Simulation summary

Within r²SCAN+D4, SbF5 (P-1) is found to have a volume of 14 Å³ per atom.
AlTlTe2 (Pnma) (no spin) was studied in r²SCAN, where its volume equals 35 Å³ per atom.